{"formula": "SrB4S7", "sg": "Pmn21, orthorhombic", "xc": "DFT (r2SCAN)", "remark": "signs depend on the cell's orientation", "ionic part of the EO coefficient r33 [pm/V]": -0.01, "ionic part of the EO coefficient r51 [pm/V]": -0.21, "ionic part of the EO coefficient r23 [pm/V]": -0.14, "ionic part of the EO coefficient r42 [pm/V]": 0.13, "ionic part of the EO coefficient r13 [pm/V]": 0.48}
{"formula": "C40 CrSi2", "sg": "P6222", "xc": "DFT (r2SCAN)", "remark": "signs depend on the cell's orientation", "Pockels coefficient r41 [pm/V]": 0.29}
{"formula": "zirconium trisulfide", "sg": "Cmcm, orthorhombic", "case": "positive charge carriers (holes)", "xc": "HSE06 + SOC", "thermoelectric power (TEP) at 600 K with doping of 1e+18 per cubic centimetre [μV K⁻¹]": 700, "thermoelectric power (TEP) at 600 K with doping of 1e+19 per cubic centimetre [μV K⁻¹]": 502, "thermoelectric power (TEP) at 600 K with doping of 1e+20 per cubic centimetre [μV K⁻¹]": 312, "thermoelectric power (TEP) at 600 K with doping of 1e+21 per cubic centimetre [μV K⁻¹]": 152}
{"formula": "Sr7Zr(BO3)6", "sg": "R-3, rhombohedral", "case": "positive charge carriers (holes)", "xc": "HSE06 + SOC", "remark": "The holes are so heavy that they may hop rather than move in bands, which the calculation assumes", "thermoelectric power (TEP) at 300 K with doping of 1e+18 per cubic centimetre [μV K⁻¹]": 763, "thermoelectric power (TEP) at 300 K with doping of 1e+19 per cubic centimetre [μV K⁻¹]": 564, "thermoelectric power (TEP) at 300 K with doping of 1e+20 per cubic centimetre [μV K⁻¹]": 365, "thermoelectric power (TEP) at 300 K with doping of 1e+21 per cubic centimetre [μV K⁻¹]": 162}
{"formula": "SrYAgSe3", "sg": "Cmcm, orthorhombic", "case": "conduction-band electrons", "xc": "r²SCAN + SOC", "thermoelectric power (TEP) at 900 K with doping of 1e+18 per cubic centimetre [μV K⁻¹]": -627, "thermoelectric power (TEP) at 900 K with doping of 1e+19 per cubic centimetre [μV K⁻¹]": -429, "thermoelectric power (TEP) at 900 K with doping of 1e+20 per cubic centimetre [μV K⁻¹]": -239, "thermoelectric power (TEP) at 900 K with doping of 1e+21 per cubic centimetre [μV K⁻¹]": -87}
{"formula": "MgHfN2", "sg": "Pnma, orthorhombic", "case": "positive charge carriers (holes)", "xc": "r²SCAN + SOC", "thermoelectric power (TEP) at 300 K with doping of 1e+18 per cubic centimetre [μV K⁻¹]": 435, "thermoelectric power (TEP) at 300 K with doping of 1e+19 per cubic centimetre [μV K⁻¹]": 243, "thermoelectric power (TEP) at 300 K with doping of 1e+20 per cubic centimetre [μV K⁻¹]": 87, "thermoelectric power (TEP) at 300 K with doping of 1e+21 per cubic centimetre [μV K⁻¹]": 24}
{"formula": "thorium silicate", "sg": "P21/c, monoclinic", "case": "positive charge carriers (holes)", "xc": "r²SCAN + SOC", "thermoelectric power (TEP) at 900 K with doping of 1e+18 per cubic centimetre [μV K⁻¹]": 789, "thermoelectric power (TEP) at 900 K with doping of 1e+19 per cubic centimetre [μV K⁻¹]": 591, "thermoelectric power (TEP) at 900 K with doping of 1e+20 per cubic centimetre [μV K⁻¹]": 393, "thermoelectric power (TEP) at 900 K with doping of 1e+21 per cubic centimetre [μV K⁻¹]": 203}
{"formula": "MgGaON", "sg": "Pca21, orthorhombic", "case": "at 300 kelvin", "xc": "DFT (r2SCAN)", "upper cut-off frequency enclosing 50% of the integrated spectral thermal conductivity κ(ω) [cm^-1]": 91, "upper cut-off frequency enclosing 90% of the integrated spectral thermal conductivity κ(ω) [cm^-1]": 224}